Calculated properties

## free-standing TiO2 in the rutile structure (P42/mnm, (110) slab, thickness = 4 cation layers), 2×1 in-plane cell, uptake of 2 HCl per face per 38 Å²
r2SCAN+rVV10 results
remark: not checked against measurements; sensitive to the arrangement of H
absolute electrostatic potential energy difference between the vacuum regions on either side of the slab: 0.02 eV
ionization potential change ΔI compared with the bare slab (bulk valence band top to vacuum level, both faces averaged): 0.00 eV

## a-SiO2 (4.1 OH/nm²) after the reaction O-H* + Mo(NtBu)2(NMe2)2 → O-Mo(NtBu)2(NMe2)* + HNMe2, reaction Mo(NtBu)2(NMe2)* + H2 → MoH(NtBu)2* + HNMe2, 1.45 nm² slab cell, gas phase at 10 Pa
transition-state theory on r2SCAN+rVV10 results
remark: not checked against measurements; one patch of a glass that a learned potential made; the slab has a lower form
250 °C desorption rate constant of the gaseous product, as log10(k/s⁻¹): 8.7
log10 of the reaction probability at 250 °C: -14.2

## F_i in a-InGaZnO4 (quench rate 3 K/ps), site of a threefold-coordinated fluoride anion at charge -1, F bound to Zn at 1.96 and 2.02 Å and Ga at 2.28 Å, EF at the bottom of the conduction band, ½F2 reference
r2SCAN results
remark: a learned potential made the glass; not checked against measurements; one site in one model; includes a lasting rearrangement of the glass
defect formation energy, q = -1: -2.72 eV

## amorphous In-Ga-Zn oxide (In:Ga:Zn = 2:1:2), O atom (bonded to 1 In and 3 Ga; 2.86 Å from the defect) at an O vacancy holding one H (charge +1; as H on metal; the missing O was bonded to 1 In, 1 Ga and 1 Zn; nearest metals Ga at 1.8 Å, Zn at 1.9 Å, In at 2.2 Å, In at 3.5 Å and Ga at 3.5 Å)
r2SCAN results
remark: not checked against measurements; a learned potential made the glass; without the cell's charged background, about 0.2 eV higher per unit of positive charge; with the core hole its sign may differ
ΔEB(O 1s, initial state) with respect to the pristine-film O average: 0.48 eV
initial-state ΔBE(O 1s) vs. the same atom without the defect: 0.09 eV

## gaseous CHFCl⁺, singlet, cation of: chlorofluoromethyl radical
ωB97X-D3(BJ) results
vibrational zero-point energy: 0.528 eV

## CHNH(ads) → CH(ads) + NH(ads) on Rh(111)
rev-vdW-DF2 results
remark: not checked against measurements
ΔrE for separately adsorbed species: -0.61 eV

## zinc at the coincidence-lattice interface of copper (111) with the tantalum-terminated (0001) face of WC-type TaN, A = 0.66 nm² per solute, coincidence lattice of 4:3 surface meshes, azimuthal rotation 30°, TaN strained by -0.6% and -0.6%
PBEsol results
remark: the same calculation in r2SCAN missed its lab check; an idealized interface, with no sites tried inside the TaN; the conductor would break within itself first
Rice-Wang ΔW_sep per solute, solute retained on the cleaved TaN surface (< 0 embrittling): -0.09 eV

## Ni–Ta pair (neutral atoms, isolated), pair energy minus the sum of the isolated-atom energies, lowest state found
scalar-relativistic LDA results
remark: not checked against measurements
V(r = 0.35 Å): 7292.2 eV
V(r = 0.4 Å): 4904.7 eV
V(r = 0.45 Å): 3408.2 eV
V(r = 0.5 Å): 2435.4 eV
V(r = 0.6 Å): 1299.7 eV
V(r = 0.7 Å): 700.9 eV

## single Nb atom on S-deficient freestanding monolayer 1H-WS2, one S atom removed from the top surface
r2SCAN+rVV10 results
remark: this method missed its lab check
binding energy at the most stable site, relative to the free atom (positive = bound): 5.26 eV
ETS − E_free atom for penetration through the sheet: -0.53 eV
energy at the most stable site relative to bulk Nb: 1.50 eV
ETS for penetration vs. bulk Nb: 6.24 eV
relative energy of the deepest site (zero: adatom on pristine sheet): -3.19 eV
energy change from an adatom on the pristine sheet to the transition state for crossing the sheet: 1.54 eV

## monoclinic HfO2 (space group P21/c), S on O's site, on the O site with 3 Hf neighbours at a mean 2.08 Å, net spin 0 μB at charge +4 and 1 μB at charge +3, in a metastable form at charge +3
HSE06 results
remark: it has rearranged away from the named sites; the same atoms are lower as another defect; one charge is never the lowest (negative U); such energies were too low in their lab check
Eem for electron capture at q = +4 (vertical, if radiative): 1.79 eV

## bare Mo(110), Cl atom (bonded to 3 Mo of the surface; one of 2 alike) of reacted SiH2Cl2 (split into SiH2 (on Mo) and 2 × Cl (on Mo)), coverage 0.89 per nm²
r2SCAN on r2SCAN+rVV10 geometries results
remark: other products may be lower
ground-state Bader charge of Cl: -0.63 e
Bader charge of Cl with the core hole (hole charge included): -0.12 e
increase in the adsorbate's Bader electron population with the core hole (an overestimate of the charge transfer): 0.55

## amorphous In-Ga-Zn oxide (In:Ga:Zn = 1:3:2), O atom (neighbours Ga at 1.89 Å (which has 3 O), Ga at 1.91 Å (4 O), In at 2.18 Å (6 O), Zn at 2.45 Å (5 O); 3.21 Å from the defect) at an O vacancy holding one H (charge 0; as H on metal; the missing O was bonded to 3 Ga; nearest metals Ga at 1.9 Å, Ga at 1.9 Å, Ga at 2.0 Å, Ga at 3.3 Å and Ga at 3.3 Å)
LAK on r2SCAN geometries results
remark: not checked against measurements; a learned potential made the glass; it may ionize in a larger cell; this form is never the stable one in HSE06
contact hyperfine parameter for O-17: -91.0 MHz
oxygen-17 principal hyperfine parameter A of smallest magnitude: -80.0 MHz
¹⁷O HFC tensor principal value of intermediate magnitude: -80.0 MHz
principal ¹⁷O HFCC (largest in magnitude): -112 MHz

## perovskite BaTiO3 with 2 Nb substituting for Ti and 1 Ba vacancy per 8 formula units, lowest-energy configuration found, relaxed to zero stress, space group Cm
r2SCAN+rVV10 results
remark: not checked against measurements
average distance from Ba to its bonded neighbors: 2.826 Å
d_min of Ba bonds: 2.726 Å
Ba effective coordination number: 11.9
maximum deviation of barium from its ideal crystallographic position: 0.11 Å
average distance from Nb to its bonded neighbors: 1.983 Å
d_min of Nb bonds: 1.892 Å

## beta-silicon nitride, P-for-Si substitution adjacent to a B-for-Si substitution, charge 0, atom: B with 4 N at 1.56 to 1.77 Å, part of the defect
PBEsol ΔSCF on r2SCAN geometries results
remark: such values missed their lab check, which had only other elements
B 1s core-level shift with respect to B_Si in the -1 charge state: 0.75 eV

## B2 on the mixed cobalt/silicon-terminated CoSi (100) surface
rev-vdW-DF2 results
remark: this method missed its lab check; the surface itself rearranges
formation energy ΔEf with respect to gaseous BH3 and H2: -1.68 eV

## SiCl3* dissociation to SiCl2* + Cl* at the (111) surface of nickel
r2SCAN+rVV10//rev-vdW-DF2 results
remark: not checked against measurements
ΔrE for separately adsorbed species: -0.83 eV

## H-terminated Si(001)-(2×1) except at the reaction site, reaction BH3(g) → BH2* + H* (dissociative adsorption) at the two atoms of one dimer (bare Si and bare Si), in-plane supercell area 2.36 nm²
r2SCAN+rVV10 results
change in zero-point energy from the separated reactants to the product: 0.07 eV

## He–Mg pair (neutral atoms, isolated), pair energy minus the sum of the isolated-atom energies, lowest state found
scalar-relativistic r2SCAN results
remark: not checked against measurements
V(r = 2 Å): 0.719 eV
V(r = 2.2 Å): 0.498 eV
V(r = 2.4 Å): 0.341 eV
V(r = 2.6 Å): 0.230 eV
V(r = 2.8 Å): 0.152 eV
V(r = 3 Å): 0.100 eV

## single Cu adatom on Ru(0001) with W in a quarter of its top layer
transition-state theory on RPBE with r2SCAN+rVV10's prefactor results
remark: not checked against measurements; the added element's arrangement is assumed; only a scale, as the barrier is under 3 kT
rate constant k_hop(250 °C) per path, easiest direction: 1.2e+11 s⁻¹
rate constant k_hop(400 °C) per path, easiest direction: 2.2e+11 s⁻¹

## Hf0.5Zr0.5O2 in the antipolar orthorhombic phase, space group Pbca (No. 61), lattice-matched to the polar phase's (001) plane under +3% biaxial strain, own minimum-energy orientation, cation disorder from a single Hf16Zr16O64 SQS
r2SCAN results
remark: not checked against measurements
smallest pseudocubic lattice constant: 4.906 Å
median of the three pseudocubic lattice parameters: 5.202 Å
longest pseudocubic lattice parameter: 5.425 Å

## HfZrO4 (space group Pc), Ta on Hf's site next to interstitial H, polar orthorhombic phase, Hf and Zr in alternate (001) planes, charge 0, C1 symmetry, local vibrational mode: the highest of 3, mainly a stretch of Ta-H
RPBE at r2SCAN's lattice results
ω_harm: 1732 cm^-1

## adsorbed atomic B on Al-terminated RuAl(100)
RPBE//rev-vdW-DF2 results
remark: the same calculation in rev-vdW-DF2 missed its lab check
formation energy ΔEf with respect to gaseous BH3 and H2: 0.72 eV

## gaseous MoCl2(OEt)⁻, quintet, anion of: dichloro(ethoxo)molybdenum
ωB97X-D3(BJ) results
most positive spin population of an individual chlorine atom from Hirshfeld analysis: 0.14
integrated Hirshfeld spin density on the ethoxo ligand: 0.17

## amorphous Al2O3 surface bearing 7.2 OH groups per nm², reaction [C2H2N3]* + Mo(CO)6 → [C2H2N3]Mo(CO)5* + CO at a full inhibitor layer of 1,2,4-triazole (bound by triazole + OH* → C2H2N3* + H2O; 2.7 per nm²), 1.11 nm² slab cell, gas phase at 10 Pa
transition-state theory on HSE06-D3(BJ)//r2SCAN+rVV10 results
remark: not checked against measurements; an unconfirmed saddle; one patch of a glass that a learned potential made; the slab has a lower form; with estimated vibrations
log10 of the site-normalised net rate (s⁻¹) at 150 °C, parallel reactions not considered: -11.5
log10 of the site-normalised net rate (s⁻¹) at 250 °C, parallel reactions not considered: -9.3
log10 of the site-normalised net rate (s⁻¹) at 350 °C, parallel reactions not considered: -7.7

## Ir (space group Fm-3m), step along [010] on the (100) surface, unreconstructed, one layer high
PBEsol results
remark: the same calculation in r2SCAN+rVV10 missed its lab check
step formation energy β per unit length extrapolated to infinite terrace width from 5.8–13.4 Å wide terraces: 136.1 meV/Å

## the gas-phase ligand exchange GaF3 + Si2H6 → GaHF2 + SiH3SiH2F
ωB97X-D3(BJ) results
S(products) − S(reactants) at 298 K and 1 bar: 21.9 J/(mol K)
ZPE correction to ΔH_rxn: 0.2 kJ mol⁻¹

## cluster of 4 Sn atoms on Ta(110), adsorption only, no surface reaction
RPBE results
remark: the same calculation in r2SCAN+rVV10 missed its lab check
energy of the heaped or upright form less the flat-lying form: 1.08 eV

## TiSi2 (space group Fddd), interstitial C, with a the shortest axis and c the longest
LAK + defect scattering theory results
remark: not checked against measurements
orientationally averaged specific residual resistivity (dilute limit): 14.5 μΩ cm per at.%

## CH3N(C)CHCH(O)N(CH)CH3* dissociation to CH3N(C)CH(O)CHN(C)CH3* + H* at the (0001) surface of cobalt
harmonic transition-state theory on r2SCAN+rVV10//rev-vdW-DF2 results
remark: the same calculation in rev-vdW-DF2 missed its lab check on barriers; its magnetic state may differ from rev-vdW-DF2's
200 °C forward rate constant, log10(k/s⁻¹): 10.2
300 °C forward rate constant, log10(k/s⁻¹): 10.8
400 °C forward rate constant, log10(k/s⁻¹): 11.1
log10 of the site-normalized backward rate constant in s⁻¹ at unit coverages, 300 °C: 5.8

## adsorbate-free Cu(111), band of the bend of NH bonded to C and two Cu (the highest in wavenumber of 4 such; one mode per cell) at the reacting site after the step aniline → NHPh* + H* (aniline dissociates at a bond to H), 0.9 nm² per periodic cell
PBEsol results
remark: such values missed their lab check in r2SCAN+rVV10; the product may have lower forms
harmonic vibrational wavenumber ν̃: 1160 cm^-1

## orthorhombic NiSi (nickel monosilicide) (space group Pnma), (201) facet, outer planes as cut: Si/Ni/Si/Ni at depths of 0.0/0.4/0.5/0.6 Å, axes: 5.2 × 3.4 × 5.6 Å
rev-vdW-DF2 results
remark: not checked against measurements
γ_surf: 2.34 J m-2

## F-covered monoclinic ZrO2(-111), 18.0 F atoms/nm², ligand transfer F* + Si(CH3)4 → CH3* + SiF(CH3)3, which hands CH3 to a top Zr atom (originally bonded to 5 F and 3 O), 1.33 nm² slab cell
r2SCAN+rVV10 results
remark: not checked against measurements; the starting site has a lower form; the surface is metastable, as it has a lower form
adsorption energy of the reactant in the initial state, negative when bound: -0.39 eV
ΔE_rxn (separated reactants → separated products, lowest-energy surface configuration found): 0.67 eV